First-principles data

At the HSE06+BSE level, orthorhombic MgLa2O4 (Cmce, No. 64) shows a n at 589 nm including e–h interaction of 2.155. At the HSE06+BSE level, CuAgB2S4 (I-4) (+1.2% biaxial strain in the (100) plane) shows a n at 589 nm including e–h interaction of 2.882. According to HSE06+BSE, 8H-carborundum (+3% axial strain in the [0001] direction) has a n at 589 nm including e–h interaction of 2.747. Measurements on unstrained SiC (α, wurtzite, P63mc) find a refractive index of 2.65 (300 K). According to HSE06+BSE, ScGaAl2N4 (Pm) has a n at 589 nm including e–h interaction of 2.399.